First-principles data

r2SCAN+rVV10 run on clean (100) surface of TiN, MoCl5 adsorbed on a full inhibitor layer of butyltrihydroxysilane (bound by Si(nBu)(OH)3 → SiC4H11O3* + ½ H2; 5.6 per nm²), less one molecule per cell,, 1.78 nm² of surface per supercell (remark: the adsorbed precursor is ionized, so this holds only at about one per cell) finished: shortest distance from the molecule's Cl to an inhibitor's H = 2.67 Å, height of the precursor's Mo above the undisturbed layer's top heavy atom = 1.4 Å, net Bader charge of the adsorbed molecule = -0.66 e
r2SCAN+rVV10 run on Cu (111), bare, Si2Cl6 adsorbed on a full inhibitor layer of butanethiol (bound by BuSH → C4H9S* + ½ H2; 6.1 per nm²), less one molecule per cell,, 1.48 nm² of surface per supercell finished: shortest distance from the molecule's Cl to an inhibitor's H = 2.92 Å, height of the precursor's Si above the undisturbed layer's top heavy atom = 3.0 Å, net Bader charge of the adsorbed molecule = 0.01 e
r2SCAN+rVV10 run on Mo (110), bare, MoOCl4 adsorbed on a full inhibitor layer of 3-hexyne (bound by hexyne → C6H9* + ½ H2; 3.3 per nm²), 1.54 nm² of surface per supercell (remark: the adsorbed precursor is ionized, so this holds only at about one per cell) finished: shortest distance from the molecule's Cl to an inhibitor's H = 2.63 Å, height of the precursor's Mo above the undisturbed layer's top heavy atom = 2.6 Å, net Bader charge of the adsorbed molecule = -0.85 e
r2SCAN+rVV10 run on amorphous SiO2 surface with an OH density of 4.1 nm⁻², MoOCl4 adsorbed on a full inhibitor layer of (dimethylamino)trimethylsilane (bound by SiMe3(NMe2) + H* → SiC3H9* + C2H7N; 2.8 per nm²), less one molecule per cell,, 1.45 nm² of surface per supercell (remark: one patch of a glass that a learned potential made; the slab has a lower form) finished: shortest distance from the molecule's Cl to an inhibitor's H = 2.75 Å, height of the precursor's Mo above the undisturbed layer's top heavy atom = 0.5 Å, net Bader charge of the adsorbed molecule = -0.01 e
r2SCAN+rVV10 run on a-Si3N4 surface bearing 4.3 NH2 groups and 4.3 NH groups per nm², MoO2Cl2 adsorbed on a full inhibitor layer of butyltrihydroxysilane (bound by Si(nBu)(OH)3 + NH2* → SiC4H11O3* + NH3; 3.4 per nm²), less one molecule per cell,, 1.16 nm² of surface per supercell (remark: one patch of a glass that a learned potential made; the reference layer relaxed to a lower form; the slab has a lower form) finished: shortest distance from the molecule's Cl to an inhibitor's H = 2.32 Å, shortest distance from the molecule's Mo to an inhibitor's O = 2.46 Å, shortest distance from the molecule's Mo to the surface's N = 2.21 Å, height of the precursor's Mo above the undisturbed layer's top heavy atom = -4.1 Å, net Bader charge of the adsorbed molecule = -0.24 e